| compound | space group | functional | result |
|---|---|---|---|
| tetragonal ScZr₂Ru₅B₂ | #127 | r2SCAN | bare conduction-electron plasma energy Ep 3.20 eV; unscreened plasma energy (minimum over polarisation directions) 2.76 eV; first (lowest) plasmon energy 14.07 eV; percentage of solar radiation absorbed by an opaque slab 44 %; visible light transmittance of a 10 nm film 24 %; hyperbolic spectral bandwidth Δ(ħω) 0.00 eV |
| Zr3Cu4Zn4 | C2/m | r2SCAN | Zr 4d partial density of states at the Fermi level per eV per Zr atom 1.49; Cu 3d partial density of states at the Fermi level per eV per Cu atom 0.14; Zn 3d partial density of states at the Fermi level per eV per Zn atom 0.020 |
| rhombohedral Rb₄RuH₆ | #167 | r2SCAN | E_hull 40 meV/atom; cohesion energy 2.35 eV atom⁻¹; mass per unit volume 3.41 g cm⁻³ |
| monoclinic In₂S₃ | #12 | r2SCAN+SOC | spin splitting of the valence band 0.00 meV; valence-band spin-splitting strength αv 0.00 eV Å; spin splitting ΔCB 0.00 meV; conduction band spin splitting parameter αc 0.00 eV Å |
| orthorhombic V(SO₄)F₃ | #60 | r2SCAN+rVV10 shifted to the HSE06 gap | index of refraction along a at a wavelength of 589 nm 1.92; refractive index n along [010] at λ = 589 nm 2.88; real part of the refractive index for E ∥ c at 589 nm 2.11 |
| orthorhombic ordered CsNa₀.₅Li₀.₅Se | #72 | r2SCAN+rVV10 | principal EFG component Vzz at the Cs site 2.56 ×10²¹ V/m²; cesium electric field gradient (EFG) asymmetry parameter 0.77; absolute value of the nuclear quadrupole coupling constant of cesium 0.212 MHz; max. NQR freq. (Cs) 0.043 MHz; principal EFG component Vzz at the Na site 0.78 ×10²¹ V/m²; sodium electric field gradient (EFG) asymmetry parameter 0.57 |
| TlPbCo2Cl8 | R-3 | r2SCAN+U+rVV10 | cell volume per atom 26.2 Å^3/atom |
| orthorhombic BaIn₂ThCl₈ | #47 | r2SCAN+rVV10 shifted to the HSE06 gap | index of refraction along a at a wavelength of 589 nm 1.98; refractive index n along [010] at λ = 589 nm 2.05; real part of the refractive index for E ∥ c at 589 nm 1.99 |
| BaSnTe3 | C2/m | r2SCAN+rVV10 | E_hull 97 meV/atom; cohesion energy 3.54 eV atom⁻¹; mass per unit volume 5.48 g cm⁻³; formation energy per atom including spin-orbit coupling -0.898 eV atom⁻¹ |
| NiFe2Te2 | Ibam | r2SCAN+rVV10 | cell volume per atom 20.2 Å^3/atom |
| monoclinic SrCu₂Sb₂ | #12 | r2SCAN | absolute value of the nuclear quadrupole coupling constant of copper 11.1 MHz; max. NQR freq. (Cu) 5.95 MHz; principal EFG component Vzz at the Sb site 30.3 ×10²¹ V/m²; antimony electric field gradient (EFG) asymmetry parameter 0.26; absolute value of the nuclear quadrupole coupling constant of antimony 397 MHz; max. NQR freq. (Sb) 118 MHz |
| tetragonal PdBe₁₂ | #139 | r2SCAN | principal EFG component Vzz at the Pd site 1.77 ×10²¹ V/m²; palladium electric field gradient (EFG) asymmetry parameter 0.00; absolute value of the nuclear quadrupole coupling constant of palladium 28.2 MHz; max. NQR freq. (Pd) 8.45 MHz |